compound, space group, case, functional, shortest O-Mo interatomic distance [Å]
cubic Mo, Im-3m, "F-O complex (off-center substitutional F at the Mo site, interstitial O), supercell: 108 sites, separation: 2.87 Å, shared host neighbors: none, Mo neighbors: 5 for F, 4 for O", DFT-r2SCAN, 1.93